Within transition-state theory on r2SCAN+rVV10, HfCl4 adsorbed on a full inhibitor layer of methanethiol (bound by MeSH + OH* → CH3S* + H2O; 3.3 per nm²), less one molecule per cell, on amorphous HfO2 with 6.7 OH per nm² (1.19 nm² cell) (remark: not checked against measurements; one patch of a glass that a learned potential made; with estimated vibrations) is found to have an Arrhenius E_des for intact molecular desorption at 250 °C of 1.59 eV, a log10 A (s⁻¹), molecular desorption, 250 °C of 17.8, a log10 k_des (k_des in s⁻¹) for desorption of the intact molecule at 150 °C of -1.1, a log10 k_des (k_des in s⁻¹) for desorption of the intact molecule at 250 °C of 2.5 and a log10 k_des (k_des in s⁻¹) for desorption of the intact molecule at 350 °C of 5.0.